Crystal	Space group	Case	Theory	Remark	Result
a-HfO2/a-SiO2 stack	-	O atom (bonded to 1 Si at 1.61 Å and 1 Hf at 1.94 Å with an angle of 135°; 2.8 Å from the defect's centre; 0.4 Å into the amorphous SiO2 from the interface) at an O vacancy (charge 0; 0.3 Å into the amorphous HfO2 from the interface) in a stack	PBEsol ΔSCF on HSE06 geometries	atoms' shifts narrowly missed their lab check; one small model of the interface	core-level O 1s binding-energy shift (relative to the same atom without the defect) -0.14 eV; initial-state part of the O 1s shift (relative to the same atom without the defect) 0.03 eV; final-state (screening) part of the O 1s shift (relative to the same atom without the defect) -0.17 eV
gaseous ScCl2⁻	-	singlet, anion of: scandium dichloride	ωB97X-D3(BJ)	-	Hirshfeld charge on the Sc atom -0.15 e; Hirshfeld charge on each Cl atom -0.42 e
(Zn, Si) co-doped layered hexagonal GaN with 16.7% Zn and 16.7% Si on the cation sites, layers held flat	-	stress-free, one quasi-random Ga32Zn8Si8N48 cell	r2SCAN+rVV10	-	volume per cation site 21.54 Å³; c/a ratio 1.416
substitutional Ir on the Al site at the 52.2° Σ75 (3 -4 0)/(2 -11 10) asymmetric grain boundary in CsCl-type IrAl	-	lowest arrangement found, 1.49 antisite atoms per nm²	PBEsol + Landauer transport	the same calculation in r2SCAN missed its lab check on pure metals' clean boundaries; includes any change in the boundary's own structure; a lower structure may exist; may not be converged	specific resistance added to the clean boundary's -0.88 fΩ m²
amorphous 1:4:1 indium-gallium-zinc oxide	-	O atom (neighbours Ga at 1.88 Å (which has 4 O), Ga at 1.88 Å (4 O), In at 2.16 Å (5 O); 2.19 Å from the defect) at an O vacancy (charge +1; the missing O was bonded to 1 In and 2 Ga; nearest metals Ga at 1.8 Å, Ga at 1.9 Å, In at 2.2 Å, Ga at 3.0 Å and Ga at 3.2 Å)	r2SCAN	a learned potential made the glass; this form is never the stable one in HSE06	net s spin on the atom (in its PAW sphere) 0.008 electrons; net p spin on the atom (in its PAW sphere) 0.096 electrons
monoclinic HfO2	P21/c	C on O's site, on the O site with 3 Hf neighbours at a mean 2.08 Å, net spin 0 μB at charge +4 and 1 μB at charge +3, in a metastable form at charge +3	r2SCAN	it has rearranged away from the named sites	mass-weighted displacement ΔQ between the charge states (+4/+3) 2.55 amu^½ Å; largest displacement of an atom between the charge states (+4/+3) 0.17 Å
paolovite (Pd2Sn)	-	r2SCAN structure, axes b < a < c	r2SCAN + Boltzmann transport with a constant relaxation time	this method missed its lab check on Hall coefficients for a constant mean free path; a component's sign depends on the scattering that is assumed	ordinary weak-field Hall coefficient at 295 K (negative if electron-like) (field along a) 0.741 ×10⁻¹⁰ m³/C; ordinary weak-field Hall coefficient at 295 K (negative if electron-like) (field along b) -3.04 ×10⁻¹⁰ m³/C; ordinary weak-field Hall coefficient at 295 K (negative if electron-like) (field along c) 1.84 ×10⁻¹⁰ m³/C; ordinary weak-field Hall coefficient at 295 K (negative if electron-like) (averaged over directions) -0.153 ×10⁻¹⁰ m³/C
SiCl3CH3/HfSi(210) (Si termination, lattice parameters b < c < a)	-	-	r2SCAN+rVV10//rev-vdW-DF2	the same calculation in rev-vdW-DF2 missed its lab check on binding energies	harmonic free energy of adsorption at 10 Pa (200 °C) 0.47 eV; harmonic free energy of adsorption at 10 Pa (300 °C) 0.72 eV; harmonic free energy of adsorption at 10 Pa (400 °C) 0.96 eV
amorphous-phase Ga2O3	-	O atom (bonded to 3 Ga; 3.78 Å from the defect) at an O vacancy holding one H (charge -1; as H on metal; the missing O was bonded to 3 Ga; nearest metals Ga at 1.3 Å, Ga at 1.6 Å, Ga at 2.6 Å, Ga at 3.5 Å and Ga at 3.5 Å)	r2SCAN	not checked against measurements; a learned potential made the glass; metals trap two of the electrons, and in HSE06 such forms are almost never as stable as charge +1; without the cell's charged background, about 0.2 eV higher per unit of positive charge; with the core hole its sign may differ	initial-state O 1s binding-energy shift (relative to its element's mean in the defect-free film) -0.16 eV; initial-state O 1s binding-energy shift (relative to the same atom without the defect) -0.26 eV
isolated Mo adatom on Mo(110) with 0.25 ML of Ga substituted into the surface layer	-	-	r2SCAN+rVV10	not checked against measurements; the added element's arrangement is assumed	hopping diffusion barrier in the easiest direction 1.252 eV; barrier for exchange with a surface atom 1.139 eV
amorphous In-Ga oxide (In:Ga = 1:5)	-	O atom (bonded to 4 Ga; 2.69 Å from the defect) at interstitial H (charge +1; as a hydroxyl; nearest metals In at 2.4 Å, Ga at 2.5 Å, In at 2.6 Å, Ga at 3.0 Å and Ga at 3.4 Å)	r2SCAN	not checked against measurements; a learned potential made the glass; without the cell's charged background, about 0.2 eV higher per unit of positive charge; with the core hole its sign may differ	initial-state O 1s binding-energy shift (relative to its element's mean in the defect-free film) -0.20 eV; initial-state O 1s binding-energy shift (relative to the same atom without the defect) 0.08 eV
Al6Re	Cmcm, #63	jump of one matrix aluminum atom into an adjacent vacant aluminum site, 2.66 Å jump with fractional vector 0.35, 0, 0, from the 8e Al site to an equivalent one	r2SCAN + a wind-force scattering model	this method missed its lab check; its sign is often wrong in transition metals	electron-wind coefficient K, the wind's effective charge times the resistivity (negative if pushed along the electron flow) (current along the jump) 57 μΩ cm